Simulation summary

compound, space group, system, theory, remark, result, expt.
MgIr2O6 (magnesium iridium oxide), No. 65, -, PBEsol, -, ΔEf -1.27 eV per atom, -
Ta-Fe-Ga compound TaFe6Ga, No. 123, uniaxially strained by -1.5% along [001], PBEsol, -, unit-cell parameter a 3.571 Å; c 7.477 Å; D_calc 10.20 g/cm^3; average nearest-neighbor distance ⟨dNN⟩ 2.522 Å; shortest Ta–X distance (X in the first shell) 2.525 Å; first-shell Ta bond distance (max.) 2.651 Å, -
Ge5Se7, C2/m, -, r²SCAN-L, doubtful: it includes the strain energy of another functional's geometry, ΔEf -0.16 eV per atom, -
AlB2Ga2P5, No. 160, uniaxially strained by -2% along [0001], PBEsol, -, V/N 16.4 Å³ per atom, -
Fe-Ru-In compound FeRu4In5, No. 123, at a pressure of 10 GPa, PBEsol, -, unit-cell parameter a 3.140 Å; c 15.46 Å; D_calc 11.27 g/cm^3; average nearest-neighbor distance ⟨dNN⟩ 2.697 Å; shortest In–X distance (X in the first shell) 2.673 Å; first-shell In bond distance (max.) 3.140 Å, -
Ti-Ta-Cu compound Ti2TaCu, No. 139, -, PET-OMat-S (machine-learned potential), -, Hill shear modulus 58.94 GPa; polycrystalline Young's modulus (Hill) 154.4 GPa; elastic tensor component C11 185.3 GPa; elastic tensor component C12 104.3 GPa; elastic tensor component C13 114.6 GPa; elastic tensor component C33 182.8 GPa, -
Li2GaMnSe4 (lithium gallium manganese selenide), No. 10, "collinear AFM, moments changing sign from one (100) plane to the next", LDA, -, net magnetic moment μ 0.00 μB/atom, -
Co-Cu compound CoCu7, No. 225, -, PBEsol, not the ground state, ΔEf 0.09 eV per atom, -
MoRe2Se4Te2, No. 156, -, optB88-vdW, -, average DOS within approximately ±0.2 eV of the Fermi level 0.495 states/eV per atom, -
15R-CSi, -, uniaxially strained by -1.6% along [1-100], GFN1-xTB (tight binding), -, average electron effective mass 0.55 m_0, "unstrained CSi (15R, R3m): electron mass = 1 m_e"
CaPbGe2O6, Fm-3m, -, PBEsol, -, bulk modulus 186 GPa, -
Ru-In compound RuIn3, No. 136, -, MACE-MPA-0 (machine-learned potential), -, V/N 22.8 Å³ per atom, -
Sn3Si2 (tin silicide), No. 166, +1% equibiaxial strain in (0001), vdW-DF-C09, -, calculated electronic band gap 0.00 eV, -
Sr4CdS5 (strontium cadmium sulfide), No. 87, -, HSE06, -, V/N 26.1 Å³ per atom, -
HfZrI4Cl2, C2, +2% biaxial strain in the (001) plane, r²SCAN+D3(BJ), doubtful, onset of the high-absorption region (α ≥ 10/μm) 0.554 eV, -
V5Te2, I4/mmm, on the lattice of V5Se2, rVV10, -, average DOS within approximately ±0.2 eV of the Fermi level 0.949 states/eV per atom, -
BiFeNbO6Sr, No. 146, -, PBEsol, -, lowest Γ-point phonon frequency excluding acoustic modes (imaginary reported as negative) 94.88 cm⁻¹, -
CNTiZr, No. 123, -, optB88-vdW, -, ΔEf -1.60 eV per atom, -
COS, No. 160, at a pressure of 4.5 GPa, rev-vdW-DF2, -, average electron effective mass 1.28 m_0, -
C14H20AuF12N2O2, No. 13, -, rVV10, -, ΔEf -0.68 eV per atom, -
α-Fe2O3, No. 167, "[11-20], [0001] shear strain component = +2.25%", r2SCAN, -, largest atomic spin magnetic moment 4.182 Bohr magnetons; energy relative to the unstrained structure 1.367 meV atom⁻¹; shear stress τ 1.829 GPa, "unstrained Fe2O3 (α, corundum, R-3c): ordered moment = 5 μB (for Fe, approximate, neutron diffraction)"
Rh-Ga-Al compound RhGa2Al6, No. 189, -, SCAN, -, average DOS within approximately ±0.2 eV of the Fermi level 0.265 states/eV per atom, -
Pd-Ni-Au-Sn compound PdNi6Au3Sn2, No. 164, -, vdW-DF, -, average DOS within approximately ±0.4 eV of the Fermi level 0.789 states/eV per atom, -
Mg-La compound MgLa2, No. 139, -, r2SCAN, -, elastic tensor component C13 22.07 GPa; elastic tensor component C33 34.00 GPa; elastic tensor component C44 23.10 GPa; polycrystalline Poisson's ratio ν (Hill average) 0.255; polycrystalline longitudinal sound velocity 3.170 km/s; aggregate shear-wave velocity VS 1.817 km/s, -
NaPrRuH6 (sodium praseodymium ruthenium hydride), No. 216, -, PBEsol, -, net magnetic moment μ 0.22 μB/atom, -
Er-Au-Cu compound ErAuCu4, No. 216, -, PBEsol, -, net magnetic moment μ 0.41 μB/atom, -
NpPd2Si2 (neptunium palladium silicide), No. 139, "under biaxial strain of +3.6% in the (110) plane, other dimensions fixed", CHGNet 0.3.0 (machine-learned potential), not the ground state, energy relative to the unstrained structure 33.94 meV atom⁻¹; mean in-plane stress (negative in compression) 8.550 GPa, -
HfVSnS6 (hafnium vanadium tin sulfide), No. 156, "collinear AFM, moments changing sign from one (10-10) plane to the next", mTASK, -, average DOS within approximately ±0.4 eV of the Fermi level 0.259 states/eV per atom; largest atomic spin magnetic moment 1.465 Bohr magnetons, -
Hf3TiTa4Si4 (hafnium titanium tantalum silicide), No. 38, uniaxially strained by -2% along [010], BEEF-vdW, -, V/N 17.4 Å³ per atom, -
ZrCo2, Fd-3m, -, PBEsol, without LO-TO splitting, highest optical phonon frequency at Γ 313 cm⁻¹, -
CN4Ta3V2, No. 156, -, PET-OMat-S (machine-learned potential), -, V/N 10.2 Å³ per atom, -
Pb6SnO8, Fm-3m, -, LDA, -, ΔEf -1.36 eV per atom, -